## Ba10Ir3O18(O2) (C2)
DFT (PBEsol) results
calculated band gap: 0.26 eV

## NaAuNb4Br4F24 (P-1, #2)
hybrid DFT (HSE06) results
calculated least direct gap: 1.88 eV